Simulation summary

We ran RS-DDH on ordered CdSi$_{0.5}$Ge$_{0.5}$N$_{2}$ in I$\bar{4}$ (1/1 superlattice) and found that its calculated band gap is 2.62 eV. We ran HSE on Cs3RbK2BiAs in P3m1 (1 + 1 superlattice) and found that its calculated band gap is 0.43 eV. We ran GGA-PBEsol on HfTiWAl$_{2}$Ga in Cm (1/1 superlattice) and found that its calculated band gap is 0.00 eV. When FeCo$_{2}$Zn in Fm$\bar{3}$m is calculated with PBEsol+DMFT, the calculated band gap is 0.00 eV.